Calculated properties

| formula | symmetry | case | functional | remark | (PF/τ)_max (300 K, abs(S) ≥ 100 μV/K) [×10¹⁰ W/(m K² s)] |
|---|---|---|---|---|---|
| Ag2CdGeTe2Se2 | Fmm2 | holes | r2SCAN + SOC | The undoped crystal's own electrons and holes change the coefficient by 10 μV/K or more up to 10¹⁹ per cm³ at 300 K, up to 10²⁰ at 600 K and up to 10²⁰ at 900 K, and the second set's often at heavier doping and lower temperature too. Those values, of which some even have their sign reversed, hang on the gap, and on giving electrons and holes the same relaxation time. r2SCAN usually makes a gap too narrow. HSE06 gives these bands a gap of 0.41 eV | 16 |